First-principles data

When a surface Hf atom (bonded to H and 6 O; 0.9 Å below the adsorbate-free surface's top heavy atom) beside intact adsorbed SiH(NMe2)3 on bare monoclinic HfO2(-111) (coverage 0.76 per nm²) is calculated with PBEsol ΔSCF on r2SCAN+rVV10 geometries (remark: its lab check passed, but had no case like this; its calibration, in a metal, may not carry over; less sure for a transition metal in a compound), the Hf 4f7/2 core-level binding energy (CLBE, from the surface's pre-adsorption vacuum level, aligned to one measured peak) is 20.92 eV.